First-principles data

At the r²SCAN+rVV10 level, one triplet O2 molecule in low-density amorphous form of SiO2 (at the critical doorway of a single cell, a ring made of 8 Si and 8 O, centred 2.37 Å from the nearest atom in the unperturbed glass structure, O–O closest approach of 2.59 Å) (remark: not checked against measurements; the glass is a bond-switching model; the search can miss sites where the gas takes an electron or reacts) shows a permeation activation energy EP (maximum along the most favorable pathway through the glass, measured from the free gas) of 0.26 eV, an Ea for diffusion (highest transition state on the easiest route through the glass vs. the most stable site) of 0.55 eV and a zero-point contribution to the permeation barrier of 0.04 eV.
According to r²SCAN on r²SCAN+rVV10 geometries, one CO2 molecule in amorphous Si4O5N2 (remark: not checked against measurements; a learned potential made the glass; for the intact gas, which may also react with the glass) has a median permeation barrier over 5 cells (highest point on the lowest-barrier path through the glass, relative to the free gas) of 1.81 eV and a diffusion energy barrier ΔE_diff (top of the easiest pathway through the glass, with the lowest-energy site as zero), median value for 5 cells of 1.99 eV.